First-principles data

Ag1 Al1 Cu2(100) slab (space group Pmmn), 4.3 Å film / DFT (r2SCAN) / DOS within ~0.2 eV of EF 0.458 states/eV per atom
Ga3 Ti4 V1(100) slab (space group I4/mcm), 10.0 Å film / DFT (PBEsol) / DOS within ~0.2 eV of EF 1.119 states/eV per atom / spin polarization around the Fermi energy 0.47 % / largest on-site spin moment 0.588 μ_B
Ag1 Al1 Au2(110) slab (space group P4/mmm), 8.7 Å film / DFT (r2SCAN) (remark: doubtful) / DOS within ~0.2 eV of EF 0.322 states/eV per atom
Al3 Mo5(001) slab (space group I4/mcm), 11.1 Å film / DFT (PBEsol) / DOS within ~0.2 eV of EF 0.706 states/eV per atom
μ-Nb7Fe6(10-11) slab, 8.4 Å film / r2SCAN+rVV10 / DOS within ~0.2 eV of EF 0.945 states/eV per atom / spin polarization around the Fermi energy -6.84 % / largest on-site spin moment 3.073 μ_B
Ca4PdIn (space group C2/c), (010) surface, 13.8 Å film / vdW-DF2 / DOS within ~0.2 eV of EF 0.720 states/eV per atom
Ni2 Sn1(11-20) slab (space group P6_3/mmc), 8.5 Å film / DFT (r2SCAN) / DOS within ~0.2 eV of EF 0.714 states/eV per atom
WOF3 (space group Cmcm) / MS-PBEl / DOS within ~0.2 eV of EF 0.790 states/eV per atom